Calculated properties

H-terminated Si(111) (one H per surface Si) after addition of 5.2 HCl per nm², recoil ejection of SiCl3 from the surface, T = 0 K, supercell area 1.15 nm², one trajectory following a 6.102 eV outward normal recoil of the whole SiCl3 species, with its Si atom 1.72 Å deeper than the topmost atom and 1 Si–Si bond to the surface / r2SCAN molecular dynamics / SiCl3 center-of-mass kinetic energy along the surface normal at 185.59 fs: 0.56 eV
H-terminated Si0.5Ge0.5(100)-(2×1) (one H per dimer atom) after addition of 3.3 HCl per nm², recoil ejection of SiCl3 from the surface, one run with SiCl3 recoiling as a unit at an initial 4.139 eV along the outward normal, bound to the surface by 1 Si–Ge bond, its Si starting 1.19 Å below the uppermost atom, 1.22 nm² supercell at 0 K / r2SCAN molecular dynamics / SiCl3 center-of-mass kinetic energy along the surface normal at 22.79 fs: 3.46 eV / SiCl3 center-of-mass kinetic energy along the surface normal at 46.99 fs: 2.51 eV / SiCl3 center-of-mass kinetic energy along the surface normal at 75.59 fs: 1.61 eV / SiCl3 center-of-mass kinetic energy along the surface normal at 112.99 fs: 0.82 eV / SiCl3 center-of-mass kinetic energy along the surface normal at 170.19 fs: 0.39 eV